Relaxed structures from a DFT study of V on Si's site at the Frank partial of vacancy type in Si (Fd-3m)

They can include metastable forms and reference structures, such as a clean host or a free molecule. Learned potentials proposed many of the starting structures, and made any amorphous part.

The defect in the dipole's cell (Si615V, net moment 2.8 μB), relaxed in r2SCAN:
616
Lattice="21.269 -20.057 -2.2998 19.0102 20.057 1.6686 0 0 15.3992" pbc="T T T"
Si 31.863 -7.059 -0.557
Si 34.043 -6.062 -0.584
Si 34.056 -3.673 -0.609
Si 29.58 -3.168 -0.603
Si 36.284 -2.792 -0.623
Si 22.996 -13.385 -0.363
Si 23.028 -11.033 -0.366
Si 29.716 -10.597 -0.448
Si 25.255 -10.162 -0.396
Si 25.288 -7.804 -0.395
Si 20.738 -7.298 -0.358
Si 27.476 -6.803 -0.436
Si 20.732 -4.991 -0.353
Si 27.506 -4.43 -0.418
Si 22.933 -4.213 -0.363
Si 18.598 -1.136 -0.366
Si 18.448 -17.278 -0.337
Si 20.719 -16.525 -0.345
Si 20.741 -14.174 -0.343
Si 16.182 -13.326 -0.306
Si 16.198 -10.962 -0.296
Si 18.48 -10.343 -0.33
Si 18.498 -8.024 -0.337
Si 14.02 -6.881 -0.294
Si 14.036 -4.547 -0.33
Si 16.343 -4.171 -0.345
Si 22.766 -1.932 -0.293
Si 11.758 -9.713 -0.196
Si 11.729 -7.325 -0.164
Si 24.875 -1.103 -0.221
Si 7.357 -6.048 -0.083
Si 24.862 1.164 -0.125
Si 7.391 -3.631 -0.043
Si 9.662 -2.886 -0.048
Si 2.82 -0.379 0.041
Si 27.142 1.41 0.039
Si 7.314 0.443 0.128
Si 9.55 -0.347 0.241
Si 30.733 0.363 1.05
Si 32.97 -0.428 1.185
Si 30.737 -3.901 1.319
Si 32.914 -2.869 1.302
Si 13.18 -1.368 1.276
Si 39.702 -0.379 1.303
Si 37.454 0.395 1.276
Si 30.606 2.927 1.342
Si 32.885 3.649 1.348
Si 30.726 -6.328 1.371
Si 15.458 -1.139 1.434
Si 32.916 6.071 1.4
Si 26.37 -13.254 1.536
Si 26.398 -10.878 1.524
Si 28.578 -9.879 1.483
Si 28.616 -7.49 1.477
Si 24.124 -7.137 1.537
Si 26.312 -3.857 1.529
Si 15.436 1.127 1.53
Si 28.541 7.393 1.507
Si 28.512 9.768 1.532
Si 21.867 -17.286 1.576
Si 24.124 -16.487 1.569
Si 17.316 -14.127 1.611
Si 24.142 -14.125 1.56
Si 19.594 -13.425 1.587
Si 19.622 -11.086 1.589
Si 21.877 -10.317 1.563
Si 15.108 -10.099 1.637
Si 21.898 -7.984 1.562
Si 15.106 -7.754 1.625
Si 17.396 -7.245 1.591
Si 17.419 -4.947 1.581
Si 24.124 -4.809 1.554
Si 19.638 -4.228 1.575
Si 12.967 -3.656 1.593
Si 19.613 -1.922 1.567
Si 21.756 -1.148 1.627
Si 17.545 1.949 1.605
Si 26.256 6.917 1.627
Si 24.08 10.985 1.62
Si 24.093 13.346 1.626
Si 12.832 -10.65 1.71
Si 26.077 -1.567 1.709
Si 21.71 1.153 1.679
Si 17.359 4.228 1.68
Si 23.924 4.197 1.68
Si 12.775 4.419 1.738
Si 26.218 4.584 1.679
Si 19.558 5.008 1.673
Si 19.548 7.314 1.678
Si 14.993 7.805 1.714
Si 21.785 8.043 1.66
Si 15.025 10.164 1.715
Si 21.799 10.361 1.652
Si 17.252 11.043 1.686
Si 17.281 13.395 1.682
Si 19.536 14.188 1.662
Si 19.564 16.538 1.668
Si 21.837 17.294 1.66
Si 8.41 -6.986 1.829
Si 10.658 -6.368 1.787
Si 10.662 -3.949 1.835
Si 23.853 1.923 1.779
Si 12.804 6.797 1.753
Si 10.567 10.594 1.767
Si 3.977 -3.548 1.91
Si 6.247 -2.797 1.898
Si 3.997 2.803 1.942
Si 10.694 3.147 1.931
Si 6.232 3.663 1.933
Si 6.241 6.056 1.908
Si 8.419 7.056 1.876
Si 6.197 -0.385 2.027
Si 27.689 0.143 2.019
Si 3.959 0.41 1.978
Si 10.569 0.682 2.222
Si 29.727 -0.667 2.932
Si 12.608 -0.118 3.144
Si 34.079 0.404 3.138
Si 34.048 -3.653 3.233
Si 29.594 -3.137 3.232
Si 36.282 -2.788 3.226
Si 36.317 -0.394 3.191
Si 31.865 -7.059 3.293
Si 34.04 -6.05 3.26
Si 34.024 2.821 3.262
Si 36.298 3.565 3.258
Si 29.622 3.968 3.331
Si 31.866 7.016 3.345
Si 29.716 -10.596 3.402
Si 27.48 -6.791 3.414
Si 27.512 -4.412 3.429
Si 16.455 -1.903 3.379
Si 14.228 1.582 3.45
Si 29.618 6.395 3.384
Si 18.438 -17.277 3.509
Si 20.713 -16.524 3.501
Si 20.741 -14.174 3.508
Si 22.997 -13.383 3.487
Si 16.182 -13.327 3.546
Si 23.028 -11.032 3.483
Si 18.479 -10.344 3.52
Si 25.257 -10.158 3.454
Si 18.496 -8.025 3.513
Si 25.291 -7.798 3.454
Si 20.736 -7.3 3.492
Si 20.729 -4.993 3.497
Si 14.035 -4.55 3.519
Si 16.341 -4.173 3.505
Si 22.929 -4.215 3.488
Si 18.598 -1.138 3.483
Si 18.551 1.163 3.534
Si 25.168 10.124 3.54
Si 27.44 10.687 3.471
Si 16.197 -10.964 3.555
Si 14.018 -6.884 3.555
Si 22.758 -1.936 3.558
Si 24.866 -1.111 3.63
Si 20.694 1.938 3.596
Si 27.316 3.682 3.587
Si 13.976 3.867 3.639
Si 20.643 4.244 3.599
Si 16.163 4.82 3.614
Si 22.856 4.967 3.602
Si 16.161 7.146 3.631
Si 22.884 7.266 3.584
Si 25.172 7.78 3.555
Si 18.385 7.997 3.607
Si 18.403 10.329 3.607
Si 13.885 10.88 3.647
Si 20.656 11.102 3.581
Si 13.913 13.255 3.637
Si 20.682 13.441 3.583
Si 16.137 14.136 3.61
Si 22.958 14.145 3.559
Si 16.158 16.499 3.602
Si 18.415 17.301 3.596
Si 11.759 -9.719 3.654
Si 11.727 -7.329 3.686
Si 24.84 1.155 3.729
Si 11.668 7.49 3.691
Si 11.705 9.879 3.686
Si 7.355 -6.041 3.766
Si 7.39 -3.627 3.806
Si 9.662 -2.884 3.802
Si 9.55 3.893 3.849
Si 9.561 6.324 3.8
Si 2.821 -0.379 3.891
Si 0.572 0.394 3.867
Si 27.118 1.388 3.895
Si 7.368 2.878 3.861
Si 7.314 0.443 3.978
Si 9.551 -0.347 4.09
Si 30.732 0.363 4.922
Si 32.969 -0.428 5.041
Si 13.18 -1.368 5.125
Si 37.453 0.395 5.129
Si 30.724 -6.321 5.216
Si 30.735 -3.887 5.164
Si 32.915 -2.866 5.156
Si 39.702 -0.378 5.153
Si 30.615 2.908 5.218
Si 32.887 3.65 5.212
Si 28.578 -9.877 5.332
Si 28.616 -7.487 5.326
Si 15.459 -1.139 5.284
Si 32.916 6.071 5.256
Si 28.555 7.35 5.339
Si 21.867 -17.286 5.422
Si 24.124 -16.487 5.416
Si 24.143 -14.124 5.409
Si 19.594 -13.425 5.438
Si 26.37 -13.254 5.385
Si 19.622 -11.086 5.44
Si 26.398 -10.878 5.373
Si 21.877 -10.317 5.413
Si 21.897 -7.984 5.412
Si 17.396 -7.245 5.441
Si 24.124 -7.137 5.387
Si 17.417 -4.947 5.431
Si 24.124 -4.81 5.403
Si 19.636 -4.228 5.425
Si 26.313 -3.858 5.379
Si 12.967 -3.656 5.442
Si 19.609 -1.922 5.417
Si 15.436 1.126 5.38
Si 28.519 9.742 5.369
Si 17.316 -14.127 5.464
Si 15.107 -10.1 5.488
Si 15.105 -7.754 5.475
Si 21.752 -1.148 5.479
Si 21.703 1.153 5.532
Si 17.545 1.949 5.456
Si 17.355 4.227 5.531
Si 23.947 4.191 5.519
Si 26.254 4.569 5.516
Si 19.551 5.008 5.525
Si 26.264 6.905 5.471
Si 19.546 7.314 5.528
Si 21.783 8.045 5.51
Si 21.797 10.363 5.502
Si 17.252 11.043 5.536
Si 24.078 10.986 5.47
Si 24.093 13.347 5.476
Si 17.282 13.395 5.532
Si 19.536 14.189 5.512
Si 19.564 16.539 5.518
Si 21.837 17.295 5.51
Si 12.832 -10.651 5.562
Si 10.658 -6.368 5.635
Si 26.069 -1.57 5.562
Si 23.846 1.919 5.636
Si 12.776 4.418 5.588
Si 12.805 6.795 5.602
Si 14.994 7.804 5.565
Si 15.027 10.163 5.566
Si 10.569 10.594 5.617
Si 8.41 -6.986 5.67
Si 10.662 -3.949 5.684
Si 6.247 -2.797 5.749
Si 8.42 7.057 5.726
Si 3.977 -3.548 5.76
Si 3.96 0.411 5.828
Si 4 2.803 5.792
Si 10.694 3.146 5.781
Si 6.234 3.663 5.783
Si 6.242 6.057 5.758
Si 6.198 -0.385 5.877
Si 27.686 0.133 5.876
Si 10.569 0.681 6.072
Si 29.723 -0.674 6.797
Si 36.315 -0.395 7.043
Si 12.608 -0.119 6.993
Si 34.075 0.402 6.997
Si 31.868 -7.064 7.134
Si 34.041 -6.051 7.108
Si 34.049 -3.655 7.085
Si 29.595 -3.144 7.085
Si 36.283 -2.789 7.077
Si 34.027 2.818 7.125
Si 36.3 3.564 7.11
Si 29.716 -10.597 7.249
Si 16.455 -1.901 7.23
Si 29.627 3.966 7.195
Si 29.62 6.394 7.242
Si 31.866 7.015 7.201
Si 20.719 -16.524 7.348
Si 22.997 -13.383 7.337
Si 23.029 -11.032 7.333
Si 25.257 -10.158 7.303
Si 25.291 -7.799 7.304
Si 20.736 -7.3 7.341
Si 27.48 -6.793 7.263
Si 20.729 -4.993 7.347
Si 27.511 -4.414 7.279
Si 22.929 -4.216 7.337
Si 18.598 -1.137 7.334
Si 14.227 1.582 7.3
Si 27.441 10.687 7.304
Si 18.448 -17.277 7.356
Si 20.741 -14.174 7.358
Si 16.18 -13.328 7.399
Si 16.197 -10.964 7.406
Si 18.479 -10.344 7.37
Si 18.496 -8.025 7.363
Si 14.019 -6.881 7.405
Si 14.036 -4.548 7.369
Si 16.342 -4.171 7.355
Si 22.754 -1.936 7.408
Si 18.55 1.164 7.386
Si 20.693 1.938 7.449
Si 27.321 3.676 7.446
Si 20.649 4.244 7.443
Si 22.865 4.965 7.439
Si 22.886 7.264 7.43
Si 25.176 7.775 7.4
Si 25.17 10.121 7.385
Si 20.656 11.102 7.432
Si 20.682 13.441 7.433
Si 22.959 14.146 7.409
Si 18.414 17.302 7.445
Si 11.759 -9.713 7.504
Si 11.728 -7.325 7.535
Si 24.862 -1.112 7.483
Si 13.975 3.867 7.49
Si 16.163 4.818 7.466
Si 16.161 7.145 7.482
Si 11.669 7.487 7.539
Si 18.385 7.997 7.458
Si 11.708 9.875 7.533
Si 18.403 10.329 7.457
Si 13.885 10.883 7.494
Si 13.911 13.261 7.482
Si 16.137 14.137 7.459
Si 16.156 16.501 7.451
Si 7.357 -6.048 7.614
Si 24.842 1.155 7.582
Si 9.561 6.323 7.649
Si 7.391 -3.631 7.655
Si 9.662 -2.886 7.651
Si 2.821 -0.379 7.741
Si 0.573 0.394 7.717
Si 7.368 2.877 7.712
Si 9.55 3.893 7.699
Si 7.315 0.442 7.828
Si 27.122 1.38 7.751
Si 9.551 -0.348 7.94
Si 30.718 0.348 8.789
Si 32.963 -0.434 8.899
Si 30.743 -3.917 9.005
Si 32.915 -2.875 9.009
Si 13.18 -1.368 8.976
Si 39.704 -0.379 9.002
Si 37.456 0.395 8.979
Si 30.73 -6.339 9.058
Si 15.458 -1.139 9.134
Si 30.616 2.908 9.089
Si 32.889 3.643 9.074
Si 32.915 6.067 9.112
Si 26.37 -13.255 9.234
Si 26.398 -10.88 9.223
Si 28.578 -9.881 9.18
Si 28.617 -7.493 9.174
Si 24.124 -7.138 9.236
Si 26.311 -3.859 9.229
Si 15.435 1.127 9.231
Si 28.545 7.39 9.175
Si 28.512 9.766 9.208
Si 21.864 -17.286 9.274
Si 24.122 -16.488 9.267
Si 17.314 -14.129 9.316
Si 24.142 -14.125 9.259
Si 19.592 -13.426 9.288
Si 19.623 -11.086 9.289
Si 21.877 -10.317 9.262
Si 15.111 -10.093 9.338
Si 21.897 -7.984 9.262
Si 15.108 -7.749 9.324
Si 17.399 -7.242 9.291
Si 17.42 -4.944 9.281
Si 24.123 -4.81 9.252
Si 19.639 -4.226 9.276
Si 12.967 -3.656 9.292
Si 19.612 -1.92 9.269
Si 21.755 -1.146 9.331
Si 17.544 1.949 9.307
Si 26.263 6.907 9.32
Si 24.081 10.983 9.317
Si 24.094 13.345 9.324
Si 12.836 -10.645 9.41
Si 26.068 -1.57 9.413
Si 21.709 1.155 9.384
Si 17.36 4.227 9.38
Si 23.942 4.196 9.364
Si 12.775 4.418 9.439
Si 26.245 4.57 9.367
Si 19.559 5.007 9.372
Si 19.548 7.314 9.377
Si 14.994 7.804 9.413
Si 21.786 8.042 9.358
Si 15.026 10.163 9.412
Si 21.8 10.361 9.351
Si 17.252 11.043 9.385
Si 17.282 13.395 9.381
Si 19.536 14.189 9.362
Si 19.564 16.539 9.367
Si 21.838 17.294 9.36
Si 8.411 -6.989 9.523
Si 10.658 -6.368 9.486
Si 10.662 -3.949 9.534
Si 23.853 1.924 9.489
Si 12.804 6.796 9.453
Si 10.57 10.59 9.461
Si 3.977 -3.549 9.609
Si 6.248 -2.799 9.598
Si 3.997 2.803 9.642
Si 10.694 3.146 9.631
Si 6.232 3.662 9.633
Si 6.241 6.056 9.607
Si 8.42 7.056 9.574
Si 6.198 -0.386 9.727
Si 27.696 0.121 9.732
Si 3.96 0.41 9.678
Si 10.568 0.681 9.922
Si 29.712 -0.769 10.633
Si 12.608 -0.119 10.844
Si 34.056 -3.673 10.929
Si 29.585 -3.197 10.915
Si 36.285 -2.792 10.925
Si 36.315 -0.398 10.89
Si 34.077 0.397 10.851
Si 31.864 -7.061 10.991
Si 34.043 -6.063 10.954
Si 34.042 2.817 10.983
Si 36.308 3.56 10.953
Si 29.622 4.07 11.026
Si 29.716 -10.597 11.1
Si 27.475 -6.807 11.113
Si 27.503 -4.437 11.126
Si 16.455 -1.901 11.08
Si 29.606 6.45 11.066
Si 31.866 7.025 11.052
Si 18.441 -17.279 11.209
Si 20.713 -16.526 11.201
Si 20.74 -14.175 11.207
Si 22.995 -13.386 11.187
Si 16.178 -13.315 11.247
Si 23.027 -11.034 11.183
Si 18.484 -10.338 11.219
Si 25.255 -10.163 11.153
Si 18.501 -8.02 11.212
Si 25.287 -7.806 11.153
Si 20.74 -7.295 11.192
Si 20.733 -4.989 11.197
Si 14.036 -4.548 11.219
Si 16.343 -4.171 11.205
Si 22.934 -4.211 11.188
Si 18.598 -1.137 11.185
Si 18.55 1.164 11.236
Si 14.226 1.582 11.151
Si 25.176 7.778 11.25
Si 25.171 10.122 11.234
Si 27.443 10.682 11.16
Si 16.203 -10.955 11.254
Si 14.02 -6.882 11.255
Si 22.763 -1.93 11.26
Si 24.871 -1.102 11.336
Si 20.693 1.939 11.298
Si 27.337 3.707 11.293
Si 13.977 3.868 11.339
Si 20.652 4.245 11.294
Si 16.165 4.82 11.315
Si 22.869 4.966 11.292
Si 16.161 7.147 11.331
Si 22.887 7.265 11.28
Si 18.387 7.997 11.307
Si 18.404 10.329 11.306
Si 13.885 10.879 11.342
Si 20.657 11.101 11.281
Si 13.913 13.254 11.328
Si 20.683 13.44 11.282
Si 16.137 14.135 11.308
Si 22.959 14.144 11.258
Si 16.158 16.499 11.301
Si 18.415 17.301 11.294
Si 11.76 -9.714 11.354
Si 11.729 -7.326 11.385
Si 24.867 1.165 11.43
Si 11.668 7.49 11.389
Si 11.705 9.879 11.383
Si 7.357 -6.048 11.465
Si 7.391 -3.632 11.506
Si 9.662 -2.886 11.501
Si 9.549 3.893 11.549
Si 9.561 6.324 11.499
Si 2.821 -0.38 11.59
Si 0.572 0.393 11.567
Si 27.153 1.405 11.593
Si 7.367 2.877 11.561
Si 7.314 0.442 11.677
Si 9.55 -0.348 11.79
Si 30.726 0.232 12.577
Si 32.973 -0.493 12.736
Si 13.18 -1.368 12.826
Si 37.453 0.392 12.828
Si 30.723 -6.326 12.917
Si 30.734 -3.9 12.868
Si 32.935 -2.906 12.857
Si 39.702 -0.38 12.852
V 30.547 2.825 12.934
Si 32.888 3.651 12.91
Si 28.578 -9.881 13.032
Si 28.616 -7.494 13.027
Si 15.458 -1.139 12.984
Si 32.92 6.069 12.957
Si 28.55 7.375 13.042
Si 21.864 -17.286 13.124
Si 24.122 -16.488 13.117
Si 24.142 -14.126 13.109
Si 19.592 -13.425 13.137
Si 26.37 -13.256 13.085
Si 19.624 -11.085 13.139
Si 26.398 -10.88 13.073
Si 21.878 -10.316 13.113
Si 21.899 -7.983 13.112
Si 17.399 -7.242 13.14
Si 24.126 -7.136 13.086
Si 17.42 -4.944 13.13
Si 24.129 -4.807 13.102
Si 19.639 -4.226 13.125
Si 26.319 -3.853 13.079
Si 12.967 -3.656 13.142
Si 19.612 -1.92 13.118
Si 15.435 1.127 13.08
Si 28.516 9.756 13.069
Si 17.315 -14.129 13.159
Si 15.11 -10.094 13.187
Si 15.108 -7.75 13.175
Si 21.756 -1.145 13.18
Si 21.713 1.156 13.23
Si 17.543 1.949 13.156
Si 17.359 4.228 13.23
Si 23.949 4.198 13.218
Si 26.252 4.58 13.218
Si 19.558 5.008 13.222
Si 26.263 6.914 13.172
Si 19.548 7.314 13.227
Si 21.786 8.043 13.208
Si 21.8 10.361 13.201
Si 17.252 11.042 13.235
Si 24.081 10.984 13.168
Si 24.094 13.345 13.175
Si 17.281 13.395 13.231
Si 19.536 14.188 13.211
Si 19.565 16.538 13.217
Si 21.838 17.294 13.21
Si 12.835 -10.646 13.261
Si 10.658 -6.368 13.336
Si 26.09 -1.558 13.259
Si 23.857 1.926 13.332
Si 12.776 4.419 13.288
Si 12.804 6.797 13.302
Si 14.994 7.805 13.263
Si 15.025 10.164 13.264
Si 10.567 10.593 13.315
Si 8.411 -6.99 13.375
Si 10.662 -3.949 13.384
Si 6.247 -2.799 13.448
Si 8.419 7.056 13.424
Si 3.977 -3.55 13.459
Si 3.959 0.41 13.527
Si 3.997 2.802 13.492
Si 10.694 3.147 13.48
Si 6.232 3.662 13.482
Si 6.241 6.056 13.457
Si 6.198 -0.386 13.577
Si 27.724 0.144 13.574
Si 10.568 0.682 13.772
Si 29.741 -0.73 14.477
Si 36.311 -0.398 14.74
Si 12.607 -0.118 14.693
Si 34.073 0.398 14.675
Si 34.04 2.821 14.804
Si 36.308 3.56 14.817
Si 16.455 -1.901 14.929
Si 29.573 4.076 14.904
Si 31.861 7.023 14.895
Si 14.226 1.583 15
Si 29.599 6.452 14.971
Si 27.443 10.682 15.014
Si 18.552 1.164 15.084
Si 20.695 1.939 15.145
Si 20.651 4.245 15.144
Si 22.867 4.967 15.141
Si 22.886 7.266 15.131
Si 25.174 7.781 15.101
Si 25.17 10.124 15.087
Si 20.657 11.101 15.131
Si 20.682 13.44 15.132
Si 22.959 14.144 15.108
Si 18.415 17.3 15.144
Si 27.303 3.72 15.172
Si 13.976 3.868 15.189
Si 16.164 4.82 15.164
Si 16.161 7.147 15.181
Si 11.668 7.49 15.24
Si 18.386 7.997 15.157
Si 11.705 9.879 15.235
Si 18.404 10.329 15.156
Si 13.884 10.882 15.194
Si 13.911 13.258 15.183
Si 16.137 14.135 15.159
Si 16.158 16.498 15.151
Si 9.561 6.324 15.349
Si 0.572 0.394 15.416
Si 7.367 2.878 15.411
Si 9.549 3.894 15.399
